Simulation summary

P42/mnm RuO2(110) on Cmcm BaPd(010) by r2SCAN+rVV10 => separation work 2.14 J/m², shortest interfacial contact distance 2.56 Å, work function difference (film minus the substrate) 3.37 eV
F-43m ZnS(111)B/P6_3/m Si3N4(0001) stack, fit 2 by r2SCAN+rVV10 => separation work 2.00 J/m², shortest interfacial contact distance 1.98 Å, interface dipole -0.153 eV
Fm-3m Pt(111) on C2/c Nb2O5(100) by r2SCAN+rVV10 (remark: this method failed a lab check: work of separation) => separation work 1.25 J/m²
Pm-3m BaSnO3(110)/Fm-3m ZrO2(110) stack by r2SCAN+rVV10 => separation work 1.80 J/m², shortest interfacial contact distance 2.01 Å, interface dipole 0.621 eV
Cmc21 Si2N2O(110) on P63mc GaN(10-10) by r2SCAN+rVV10 => separation work 1.67 J/m², shortest interfacial contact distance 1.83 Å, interface dipole 0.943 eV
Fm-3m YN(100)/Pmc2_1 ScAlN2(110) [wurtzite (10-10)] stack, fit 3 by r2SCAN+rVV10 => separation work 1.50 J/m², shortest interfacial contact distance 2.08 Å, interface dipole -0.407 eV
F-43m BeSe(110)/Cmc2_1 Si2N2O(110) stack by r2SCAN+rVV10 => separation work 0.939 J/m², shortest interfacial contact distance 1.61 Å, interface dipole -0.0192 eV
F-43m ZnSe(110) on I-42d ZnGeAs2(110) by r2SCAN+rVV10 => separation work 1.27 J/m², shortest interfacial contact distance 2.39 Å, interface dipole -0.0167 eV